Within one-shot HSE06 on r2SCAN+rVV10 orbitals and geometries, a free-standing (110) slab of monoclinic (P21/c) ZrO<sub>2</sub> with 8 cation layers (with 1 NH3 taken up on each face per 39 Å² cell) (remark: not checked against measurements) is found to have a specific surface energy (mean of both faces, relative to the crystal and free NH3 at 0 K) of 0.86 J/m², an E<sub>rel</sub> w.r.t. monoclinic P21/c bulk and NH<sub>3</sub>(g) at 0 K of 259.1 meV per cation and an average adsorption energy E<sub>ads</sub> per NH<sub>3</sub> molecule, referenced to the clean slab (negative if favourable) of -1.228 eV. Within r2SCAN+rVV10, a free-standing (110) film of 3 cation layers cut from non-polar orthorhombic (Pbcn) HfO2 (indexed on a 4.9 × 5.7 × 5.2 Å cell, bare) (remark: not checked against measurements) is found to have a specific surface energy (mean of both faces) of 1.80 J/m², an E<sub>rel</sub> (reference: bulk monoclinic P21/c) of 855.4 meV per cation, a polymorph energy of the bulk from which the slab was cut, measured from the monoclinic (P21/c) bulk of 120.4 meV per cation and an unsigned vacuum potential jump ΔV<sub>vac</sub> between opposite faces of 0.00 eV. Within r2SCAN on r2SCAN+rVV10 geometries, a free-standing (001) film of 6 cation layers cut from monoclinic (P21/c) Hf0.5Zr0.5O2 (Hf and Zr in alternate planes, with 4 H2O taken up on each face per 27 Å² cell) (remark: the same calculation in r2SCAN+rVV10 missed its lab check) is found to have a specific surface energy (mean of both faces, relative to the crystal and free H2O at 0 K) of -0.89 J/m² and an average adsorption energy E<sub>ads</sub> per H<sub>2</sub>O molecule, referenced to the clean slab (negative if favourable) of -1.064 eV.